{"formula": "C8H14ClNO", "sg": "P21", "xc": "r2SCAN+rVV10", "energy above hull [meV/atom]": 94, "cohesive energy [eV/atom]": 4.44, "density [g/cm³]": 1.30}
{"formula": "Ir7Mn", "sg": "Fm-3m", "xc": "r2SCAN", "net magnetic moment [μB/atom]": 0.00}
{"formula": "Ru2La2Ge2B", "sg": "C2/m", "xc": "r2SCAN", "interband ε2 (3 eV)": 13, "interband ε2 (5 eV)": 9.1}
{"formula": "SnSrSi", "sg": "C2/m", "xc": "r2SCAN", "interband ε2 (0.5 eV)": 1.6, "interband ε2 (0.75 eV)": 2.8, "interband ε2 (1 eV)": 4.7, "interband ε2 (1.25 eV)": 7.2, "interband ε2 (1.5 eV)": 8.2, "interband ε2 (2 eV)": 19}
{"formula": "PtAg2Zn5", "sg": "I4/mmm", "xc": "r2SCAN", "electrons per atom (filled shells, Pt 5d)": 9.4, "band centre from the Fermi level (filled shells, Pt 5d) [eV]": -3.73, "electrons per atom (filled shells, Ag 4d)": 9.9, "band centre from the Fermi level (filled shells, Ag 4d) [eV]": -5.45, "electrons per atom (filled shells, Zn 3d)": 10, "band centre from the Fermi level (filled shells, Zn 3d) [eV]": -7.86}
{"formula": "TiSrGe3", "sg": "P63/mmc", "xc": "r2SCAN", "unscreened plasma energy of free electrons [eV]": 2.19, "least unscreened plasma energy over polarisations [eV]": 2.09, "lowest plasmon [eV]": 15.19, "sunlight absorbed by an opaque piece [%]": 48, "daylight through a 10 nm film [%]": 24, "width of hyperbolic range [eV]": 0.00}
{"formula": "ZrCrRuAl", "sg": "F-43m", "xc": "r2SCAN", "magnetisation [T]": 0.56}
{"formula": "Al3Pd2Ti3", "sg": "Immm", "xc": "r2SCAN", "net magnetic moment [μB/atom]": 0.25}
{"formula": "Al2Zn2ScAc", "sg": "P-3m1", "xc": "r2SCAN", "net spin moment (with spin-orbit coupling) [μB per formula unit]": 0.13}
{"formula": "ZnSr2SbAs", "sg": "Cmc21", "xc": "r2SCAN+rVV10", "volume [Å³/atom]": 29.6}
{"formula": "AuPt2Pd", "sg": "R-3m", "xc": "r2SCAN", "remark": "metallic, and in good metals electrons carry most of the heat", "bulk over shear modulus": 4.09, "longitudinal sound speed [km/s]": 3.97, "transverse sound speed [km/s]": 1.70, "mean sound speed [km/s]": 1.93, "Debye temperature [K]": 229, "minimum lattice thermal conductivity [W/(m K)]": 0.65}
{"formula": "Fe2NaCsI8", "sg": "P-3", "xc": "r2SCAN+U+rVV10", "largest spin moment within a sphere [μB]": 3.83}
{"formula": "ordered Hf0.75Ti0.25Pd3", "sg": "P4/mmm", "xc": "r2SCAN", "mean Bader basin volume (Hf) [Å³]": 12.4, "mean Bader basin volume (Ti) [Å³]": 9.9, "mean Bader basin volume (Pd) [Å³]": 16.8}
{"formula": "Ho(NO3)3", "sg": "P21/c", "xc": "r2SCAN+rVV10", "electrons per atom (filled shells, Ho 5d)": 1.2, "band centre from the valence band top (filled shells, Ho 5d) [eV]": -4.28, "electrons per atom (filled shells, N 2p)": 1.8, "band centre from the valence band top (filled shells, N 2p) [eV]": -7.57, "electrons per atom (filled shells, O 2p)": 4.4, "band centre from the valence band top (filled shells, O 2p) [eV]": -3.02}
{"formula": "Co5MnHf6", "sg": "Cmmm", "xc": "r2SCAN+SOC", "magnetic anisotropy constant [MJ/m³]": 0.50, "magnetic anisotropy energy [meV per magnetic atom]": 0.12, "magnetic anisotropy field [T]": 4.8, "magnetic hardness parameter": 3.03, "bound on the energy product [kJ/m³]": 14, "spin magnetisation [T]": 0.26}
{"formula": "PoCl", "sg": "C2/m", "xc": "r2SCAN+rVV10", "electrons per atom (filled shells, Po 6p)": 3.5, "band centre from the valence band top (filled shells, Po 6p) [eV]": -2.92, "electrons per atom (filled shells, Cl 3p)": 5.5, "band centre from the valence band top (filled shells, Cl 3p) [eV]": -2.41}